Computed values

amorphous InGaZnO4 of low density (5.53 g/cm³), H atom (neighbours Zn at 1.79 Å (which has 4 O), In at 2.43 Å (5 O); nearest O at 2.14 and 2.25 Å) with the most spin in its sphere at interstitial H (charge 0; as H on metal; nearest metals Zn at 1.8 Å, In at 2.4 Å, Zn at 2.5 Å, In at 2.9 Å and Ga at 3.2 Å); HSE06 on r²SCAN geometries (remark: a learned potential made the glass; this form is never the stable one in HSE06); isotropic ¹H hyperfine coupling 1041 MHz; principal ¹H hyperfine value (smallest in size) 1035 MHz; principal ¹H hyperfine value (middle in size) 1042 MHz; principal ¹H hyperfine value (largest in size) 1045 MHz